DFT results

| crystal | space group | case | theory | calculated minimum vertical band gap [eV] |
|---|---|---|---|---|
| triclinic Ag<sub>8</sub>SiGe<sub>3</sub>S<sub>12</sub> | P1, No. 1 | - | r²SCAN | 1.620 |
| trigonal Sr<sub>2</sub>MgH<sub>6</sub> | P-3m1, No. 164 | - | vdW-DF-cx | 3.195 |
| Ba2CaSe2F2 | P-4m2 | - | HSE12 | 4.067 |
| CdSc4Sb4Se | R3m | on the lattice of CdAl4Sb4Se | HSE | 1.493 |